{"formula": "methylated a-SiO2 (SiOCH model) with 2.8 Si-CH3 and 1.4 OH per nm²", "case": "tris(dimethylamino)(methyl)silane adsorbed, 1.45 nm² surface unit cell", "xc": "rev-vdW-DF2//r2SCAN+rVV10", "remark": "not checked against measurements; one patch of a glass that a learned potential made; the slab may have a lower form", "adsorption energy for molecular (undissociated) adsorption, negative if favourable [eV]": -0.83}
{"formula": "W(110) (clean surface)", "case": "H2 adsorbed on a full inhibitor layer of hexafluoroacetylacetone (enol) (bound by Hhfac → C5HO2F6* + ½ H2; 2.0 per nm²), 1.48 nm² surface unit cell", "xc": "RPBE//r2SCAN+rVV10", "remark": "r2SCAN+rVV10 missed its lab check on layers' densities and losses; the adsorbed molecule has a nearly broken bond", "adsorption energy for molecular (undissociated) adsorption, negative if favourable [eV]": -0.22}
{"formula": "amorphous Al2O3 with 7.2 OH per nm²", "case": "isopropoxodimethylaluminium adsorbed on a full inhibitor layer of bis(dimethylamino)dimethylsilane (bound by SiMe2(NMe2)2 + H* → SiC4H12N* + C2H7N; 1.8 per nm²), less one molecule per cell,, 1.11 nm² cell", "xc": "HSE06-D3(BJ)//r2SCAN+rVV10", "remark": "not checked against measurements; one patch of a glass that a learned potential made; the slab has a lower form", "adsorption energy for molecular (undissociated) adsorption, negative if favourable [eV]": -2.54}
{"formula": "Cu(111) (clean surface)", "case": "tetrakis(dimethylamido)hafnium adsorbed on a full inhibitor layer of ethanethiol (bound by EtSH → C2H5S* + ½ H2; 6.1 per nm²), less one molecule per cell,, 1.48 nm² surface unit cell", "xc": "optB88-vdW//r2SCAN+rVV10", "remark": "not checked against measurements", "adsorption energy for molecular (undissociated) adsorption, negative if favourable [eV]": -0.96}
{"formula": "a-HfO2 (6.7 OH/nm²)", "case": "HfCl4 adsorbed on a full inhibitor layer of trimethoxy(phenyl)silane (bound by SiPh(OMe)3 + H* → SiC8H11O2* + CH4O; 2.5 per nm²), 1.19 nm² surface unit cell", "xc": "ωB97M-V//r2SCAN+rVV10", "remark": "not checked against measurements; one patch of a glass that a learned potential made", "adsorption energy for molecular (undissociated) adsorption, negative if favourable [eV]": -1.17}
{"formula": "amorphous Si3N4 with surface densities of 4.3 NH2 and 4.3 NH per nm²", "case": "MoO2Cl2 adsorbed on a full inhibitor layer of pivalic acid (bound by tBuCOOH + NH2* → C5H9O2* + NH3; 3.4 per nm²), 1.16 nm² surface unit cell", "xc": "rev-vdW-DF2//r2SCAN+rVV10", "remark": "not checked against measurements; one patch of a glass that a learned potential made; the slab has a lower form", "adsorption energy for molecular (undissociated) adsorption, negative if favourable [eV]": -0.28}
{"formula": "bare Ru(0001)", "case": "tricarbonyl(trimethylenemethane)ruthenium adsorbed on a full inhibitor layer of 1,3-dimethylimidazol-2-ylidene (bound by IMe → C5H7N2* + ½ H2; 3.8 per nm²), less one molecule per cell,, 1.57 nm² cell", "xc": "optB88-vdW//r2SCAN+rVV10", "remark": "not checked against measurements; the adsorbed precursor has a lower state, perhaps behind a barrier", "adsorption energy for molecular (undissociated) adsorption, negative if favourable [eV]": -0.98}
{"formula": "clean TiN(100) surface", "case": "MoO2Cl2 adsorbed on a full inhibitor layer of benzotriazole (bound by benzotriazole → C6H4N3* + ½ H2; 5.0 per nm²), less one molecule per cell,, 1.78 nm² surface unit cell", "xc": "rev-vdW-DF2//r2SCAN+rVV10", "remark": "not checked against measurements; it binds more strongly between the inhibitors; its electronic state is in doubt", "adsorption energy for molecular (undissociated) adsorption, negative if favourable [eV]": -0.37}